DFT results

PBE predicts that Al2GaInSc4O12 (R3) has an E_mix (ref. Sc2InAlO6 and Sc2GaAlO6, both R3) of -6.832 meV per atom.